Compound; Symmetry; Functional; Remark; K/G; Longitudinal sound velocity [km/s]; Transverse elastic wave velocity vt [km/s]; vm [km/s]; Debye temperature TD [K]; Minimal lattice thermal conductivity (k_min) [W/mK]
TiBa₄Sb₄; No. 137; r2SCAN+rVV10; -; 2.11; 3.34; 1.80; 2.01; 175; 0.33
RuCoSi; No. 129; r2SCAN; metallic, and in good metals electrons carry most of the heat; 2.69; 6.30; 3.14; 3.53; 456; 1.3
BaSiAs₂; No. 122; r2SCAN+rVV10; -; 1.88; 4.23; 2.36; 2.63; 262; 0.56
YbCu2; Imma; r2SCAN; metallic, and in good metals electrons carry most of the heat; 2.35; 3.58; 1.86; 2.08; 240; 0.61
Hf3Ru4Ga; Pmmm; r2SCAN; metallic, and in good metals electrons carry most of the heat; 2.14; 5.13; 2.75; 3.07; 363; 0.93
LiAcC₂O₆; No. 15; r2SCAN; -; 2.58; 5.32; 2.69; 3.02; 392; 1.1
Al₂FeS₄; No. 121; r2SCAN; -; 1.75; 5.68; 3.23; 3.59; 388; 0.89
TiP₂Se₆; No. 43; r2SCAN+rVV10; -; 2.22; 2.33; 1.24; 1.38; 136; 0.29